First-principles data

According to vdW-DF3-opt1, a (10-10)-oriented surface of hexagonal yttrium selenide fluoride [No. 194] (d<sub>slab</sub> = 10.5 Å) has a calculated minimum direct energy gap of 1.989 eV.
According to DFT-PBEsol, a (010)-oriented surface of orthorhombic AgCu<sub>6</sub> [No. 71] (d<sub>slab</sub> = 5.2 Å) has a surface energy of 1.7 J m⁻².